Simulation summary

At the BEEF-vdW on rev-vdW-DF2 geometries level, an ordered monolayer of the amine C4H11N (R-NH2 → RNH2*, R = butyl) on bare Au(111) (3.92 molecules per nm², 2 per cell) (remark: this kind of calculation missed its lab check; such changes were mostly too negative; without the herringbone reconstruction; not every molecule is bonded to the surface) shows a change in work function on coating of -1.75 eV.
According to LDA, a CuInP2S6-type monolayer of CuBiP2S6 at the transition state of uniform reversal with its dipole like the polar form's (upward-polarized state, vertical D/ε0 field applied, sign positive up, ionic positions fixed) (remark: not checked against measurements) has an energy relative to its polar form at -2 V/nm of 156.25 meV per 10-atom cell, an energy relative to its polar form at -1 V/nm of 159.54 meV per 10-atom cell, an energy relative to its polar form at -0.4 V/nm of 161.58 meV per 10-atom cell, an energy relative to its polar form at 0 V/nm of 162.98 meV per 10-atom cell, an energy relative to its polar form at 0.4 V/nm of 164.39 meV per 10-atom cell and an energy relative to its polar form at 1 V/nm of 166.56 meV per 10-atom cell.
According to r2SCAN, heavily Se-doped GaAlAs2 (P-4m2) with 1.56% substitution on the As sublattice (3.4×10²⁰ cm⁻³) (neutral dopants arranged periodically in an ordered alloy, fixed undoped r2SCAN cell, without spin-orbit interaction) (remark: the same calculation in HSE06 missed its lab check; the sampled k-points may miss some valleys) has a Fermi level above the valence band edge of 1.787 eV, a rise of the absorption edge of 0.294 eV, an optical effective mass of the electrons of 0.278 m_e and a unscreened plasma energy of 1.30 eV.
According to r2SCAN+rVV10, a 3-atom Fe cluster on the bare (001) surface of tetragonal, β-Mo2N-type W2N (lowest-energy structure found, surface reactions included) (remark: this method missed its lab check; it reacts with the surface, and a lower structure may well be missing; the slab's magnetism may be an artefact; its magnetic state differs between methods; the surface is metastable, as it has a lower form) has a binding energy per atom against isolated adatoms (positive if bound) of 0.04 eV, an energy per atom relative to the bulk metal of -0.08 eV and a binding energy per atom against free atoms (positive if bound) of 4.97 eV.
According to r2SCAN, Zr at the Ru(0001)/TiN(111) coincidence interface with Ti-terminated TiN (1.01 nm² of interface per solute atom, surface cell ratio 16:13, relative rotation 13.9°, residual TiN strain 0.3% / 0.3%) (remark: not checked against measurements; an idealized interface, with no sites tried inside the TiN; the conductor would break within itself first) has a free-surface segregation energy from a substitutional site in bulk Ru (negative if bound) (solute on the Ru fracture surface) of -1.59 eV.
At the r2SCAN+rVV10 level, Be and Zr co-doped wurtzite GaN (8.33% and 8.33% of cation sites, respectively) (unstressed, one Ga40Be4Zr4N48 SQS, +P to −P along the lowest unconstrained path located, 48 f.u. switched) (remark: not checked against measurements) shows a switching barrier of 103.1 meV per formula unit.
At the r2SCAN on r2SCAN+rVV10 geometries level, a Mo atom (bonded to 2 O and 2 Cl, and to 2 N of the surface) of intact adsorbed MoO2Cl2 on AlN(10-10), with one NH2 on each top Al and one H on each top N (coverage 1.08 per nm²) (remark: less sure, as electrons probably drifted into a level that the hole pulls down) shows a Bader charge of Mo (with the core hole, counting its charge) of 2.19 e and an adsorbate's gain of Bader electrons with the core hole (which overstates the charge transfer) of 0.45.
According to rev-vdW-DF2, gaseous OsC10H17 in the saturated vapor over solid Os2(C5Me5)2H4 (molecular crystal, space group P2/c, 2 formula units per primitive cell) (remark: this method missed its lab check on differences between like compounds; melting and decomposition are ignored; this method overstates metal-organics' vapor pressures, on average over tenfold; a very soft mode may overstate the entropy and pressure; this functional's sublimation energies depend on the pseudopotentials) has a mole fraction (at the temperature where the vapor pressure is 1 Torr) of 7.7e-23.
According to ωB97X-D3(BJ), the SiHCl(CH2CH3)2···Zn(C2H5)Cl product complex formed by gas-phase ligand exchange between SiHCl2CH2CH3 and Zn(C2H5)2 (S = 0) has a Zn-Cl distance (bond that the reaction forms) of 2.14 Å and a Zn-Cl Mayer bond order (bond that the reaction forms) of 0.93.
According to r2SCAN, a Ta_Hf-Si_Hf pair in ferroelectric orthorhombic hafnium oxide (charge +1, C1 symmetry, local vibrational mode: the highest of 3) (remark: the structure may be metastable in r2SCAN) has a share of the mode's kinetic energy (on an O 1.67 Å from the defect's Si) of 0.39, a share of the mode's kinetic energy (on the defect's Si) of 0.25, a share of the mode's kinetic energy (on an O 1.65 Å from the defect's Si) of 0.14 and a share of the mode's kinetic energy (on an O 1.70 Å from the defect's Si) of 0.14.
According to r2SCAN, an O atom (bonded to 2 In and 2 Ga; to 1 In and 2 Ga without the defect; 2.94 Å from the defect) at interstitial H (charge -1; as H on metal; nearest metals In at 1.7 Å, In at 3.0 Å, Ga at 3.1 Å, Ga at 3.3 Å and Ga at 3.6 Å) in amorphous InGaZnO_x (In/Ga/Zn molar ratio 2/3/1) (remark: such values missed their lab check; a learned potential made the glass; usually not the lowest form at this charge; the sign means little, as η is near 1) has a quadrupole coupling C_Q of ¹⁷O of 3.01 MHz and a field-gradient asymmetry η of 0.93.
According to HSE06 (relaxed in HSE06), interstitial H in amorphous Ga-Zn oxide (Ga:Zn = 1:5) (150-atom sample no. 2, Fermi level at the conduction band minimum, against ½H2) (remark: a learned potential made the glass; not checked against measurements) has a formation energy at the most stable site (charge +1) of -1.22 eV.
At the harmonic transition-state theory on RPBE//rev-vdW-DF2 level, the reaction Ru(C6H6)(chd)* → Ru(cyclo[CH2CHCHCHCHCH])(C6H6)* + H* on Al-terminated RuAl(100) precovered with 1.2 chd per nm² (1.61 nm² cell, chd: 1,3-cyclohexadiene) (remark: may be too fast, as any rise to the separated fragments isn't counted) shows a log10 of the reaction probability per collision from the gas (300 °C, if the layer doesn't block it) of -20.8.
According to r2SCAN on HSE06 geometries, a Zn_Al-La_Al pair in corundum (alumina) (charge 0, spin 1/2, about C1 symmetry, nucleus: Al with 6 O at 1.85 to 1.96 Å, 1.9 Å from the atom with the most spin) has a quadrupole coupling eQVzz/h of ²⁷Al of 2.85 MHz and a net spin on the atom (in its Voronoi cell) of 0.001 electrons.
According to HSE06, Pd_Hf in HZO (Cmmm) (remark: this charge state isn't settled) has a distance from the Pd atom to its nearest neighbour, O (charge +2) of 1.95 Å, a displacement of the Pd atom from the lattice site (charge +2) of 0.17 Å, a distance from the Pd atom to its nearest neighbour, O (charge +1) of 1.97 Å and a displacement of the Pd atom from the lattice site (charge +1) of 0.03 Å.
According to ωB97M-V/SMD//B3LYP-D4, Ge-Si bond breaking by OH⁻(aq) in SiGe modeled as a Ge(SiH3)(OH)2-SiH3 cluster (1 M etchant, 6 more waters treated explicitly, associative channel) (remark: this method missed its lab check) has an electronic energy of the reactant complex relative to the separated reactants of -63.6 kJ/mol, an electronic energy of the first transition state relative to the separated reactants (Ge-O forms and 2 H transfers) of -32.6 kJ/mol, an electronic energy of the first intermediate relative to the separated reactants (adduct) of -52.4 kJ/mol, an electronic energy of the second transition state relative to the separated reactants (Ge-Si breaks) of 2.4 kJ/mol, an electronic energy of the second intermediate relative to the separated reactants (with the bond broken and a new group on the center) of 1.4 kJ/mol and an electronic energy of the third transition state relative to the separated reactants (H transfer) of 16.3 kJ/mol.